- β-Ga2O3, Ga-site Cd, charge +1, spin 1, on the Ga site with 6 O at a mean 2.00 Å, about Cs symmetry, nucleus: Cd with 6 O at 2.06 to 2.20 Å, part of the defect, 2.17 Å from the atom with the most spin: HSE06 hybrid DFT Voronoi spin population of the atom 0.186 electrons, site-projected net spin of s character (PAW sphere) -0.041 electrons, net p-electron spin within the atom's projector augmented-wave sphere -0.029 electrons, d-projected spin magnetization within the atom's PAW sphere 0.247 electrons
- AlN, complex formed by Al-site Zr and a N vacancy, charge +1, spin 1/2, about Cs symmetry, nucleus: Zr with 4 N at 2.04 to 2.79 Å, part of the defect and with the most spin: HSE06 hybrid DFT Voronoi spin population of the atom 0.459 electrons, site-projected net spin of s character (PAW sphere) 0.030 electrons, net p-electron spin within the atom's projector augmented-wave sphere 0.005 electrons, d-projected spin magnetization within the atom's PAW sphere 0.265 electrons, f-orbital spin population in the atom's PAW sphere 0.001 electrons
- 4H-CSi, complex formed by C-site Cl and a Si antisite on the C site, 4H polytype, charge +2, spin 1/2, on the hexagonal site of C and the quasi-cubic site of C, about Cs symmetry, nucleus: Si with 4 C at 1.88 to 1.92 Å and 1 Si at 2.62 Å, 2.62 Å from the atom with the most spin: DD-PBE0 on HSE06 geometries Voronoi spin population of the atom 0.055 electrons
- monoclinic HfO2 (space group P21/c), Al on Hf's site next to W on Hf's site, charge -1, spin 1, about C1 symmetry, nucleus: Hf with 7 O at 2.04 to 2.25 Å, 3.45 Å from the atom with the most spin: DD-PBE0 on HSE06 geometries Voronoi spin population of the atom 0.006 electrons